Calculated properties

compound, system, theory, remark, result
a free-standing (001) film of 6 cation layers cut from monoclinic (P21/c) HfO2, "2×1 cell, bare, doped with 2 In for Hf and 1 O vacancy per 53 Å² cell, dopants in the second cation layer", r2SCAN+rVV10, not checked against measurements, solution energy (taking up bixbyite In2O3 and giving off monoclinic HfO2) 0.912 eV per In; change on doping in the vacuum-level step (face near the dopants minus far face) 0.37 eV
a free-standing (-111) film of 6 cation layers cut from monoclinic (P21/c) Hf0.5Zr0.5O2, "Hf and Zr in alternate planes, bare, doped with 2 In for Hf and 1 O vacancy per 44 Å² cell, dopants in the outermost cation layer", PBEsol on r2SCAN+rVV10 geometries, not checked against measurements, solution energy (taking up bixbyite In2O3 and giving off monoclinic HfO2) 0.103 eV per In; change on doping in the vacuum-level step (face near the dopants minus far face) -0.51 eV
free-standing wurtzite (P6_3mc) GaN(0001) slab with 7 cation layers, "2×2 cell, with 3 × (OH⁻ added on the positive face and H⁺ added on the negative face), doped with 1 In for Ga per 35 Å² cell, dopants in the middle layers", one-shot HSE06 on r2SCAN+rVV10 orbitals and geometries, not checked against measurements, solution energy (taking up wurtzite InN and giving off wurtzite GaN) 0.522 eV per In